Simulation summary

We ran PBEsol+DMFT at 600 K with a fixed double counting on Co3PdCu4Be2 (#123) (double counting: fixed, bands: pbesol, kelvin: 600) and found that its magnetic-ion contribution to the states at the poorer edge of the DMFT gap (0 if there is no gap or a wide band sets it) is 0.00 %.

When Re4OsC (P-3m1) is calculated with r2SCAN, the formation enthalpy is -0.1 eV per atom.

When BaGeO2 (P-1) is calculated with r2SCAN, the cell volume per atom is 19 Å3/atom.

We ran PBEsol on Ti2Co2NiCuIn2 (P4/nmm) (remark: the magnetic order is undecided) and found that its magnetic moment is 0.2 μB per atom.

When YW4B (#12) is calculated with r2SCAN, the formation enthalpy is -0.1 eV per atom.

We ran r2SCAN on SrIrO3 (#63) and found that its magnetic moment is 0.0 μB per atom.

When Sc4Mg3Ag3 (P4/mmm) is calculated with r2SCAN, the cell volume per atom is 21 Å3/atom.

We ran r²SCAN+rVV10 on PdIn2SiSe6 (#2) and found that its cell volume per atom is 25 Å3/atom.

When Li2NiMo3N6 (#182) (double counting: fixed, bands: r2scan, kelvin: 600) is calculated with r²SCAN+DMFT at 600 K with a fixed double counting, paramagnetic, the band gap of the paramagnetic state from DMFT is 0.0 eV, the max. long-lived local moment m_z (DMFT, PM phase) is 0.74 μ_B and the maximum DMFT instantaneous local moment √⟨m_z²⟩ is 1.67 μ_B.

When Te2SeO9 (#165) is calculated with HSE06, the calculated min. direct gap is 2.79 eV.

When Tl2MoSe4 (Pma2) is calculated with r2SCAN, the formation enthalpy is -0.5 eV per atom.

When Ru3As2 (#12) is calculated with r²SCAN+rVV10, the formation enthalpy is -0.1 eV per atom.

We ran r2SCAN on half-Heusler MnNiSb (#216) (species: H2O O2) and found that its exothermicity of the H2O uptake reaction is 0.70 eV per molecule, its first-step gravimetric H2O capacity is 7.7 %, its exothermicity of the O2 uptake reaction is 6.38 eV per molecule and its first-step gravimetric O2 capacity is 6.8 %.

When Li2AlMoO4 (#166) is calculated with r²SCAN+U (remark: the magnetic order is undecided), the site magnetic moment (max.) is 0.20 μ_B, the net magnetization is 0.06 T, the Fermi-level spin polarization magnitude is 7 % and the ferromagnetic stabilization energy relative to the lowest competing magnetic order is 0.0 meV per magnetic atom.

When V2TcCo3Si2 (#224) (temperature: 300) is calculated with Boltzmann equation in r²SCAN, the mean ratio of phonon line width to phonon frequency at 300 K (DFT-BTE, r2SCAN) is 0.48 % and the r2SCAN BTE coherent share of κ_lat at 300 K is 2.67 %.

We ran r²SCAN+U on BaLaMnF7 (#4) and found that its magnetic moment is 0.0 μB per atom.